- ZnPtZr$_4$ (Cmmm): WC electronic DOS in a window of about ±0.2 eV centered on the Fermi energy 0.727 states/eV per atom